Within DFT (PBEsol), W replacing Si (W$_{\mathrm{Si}}$) in zinc blende GeSi (ordered supercell, q = 0, 2 unpaired spins) (remark: from a small supercell, whose images affect the defect strongly) is found to have an interatomic separation r(W-Ge) for the 4 Ge atoms closest to W of 2.46 Å and a longitudinal force constant Φ$_{L}$(W–Ge) for the 4 Ge atoms nearest to W of 10.2 eV/Å².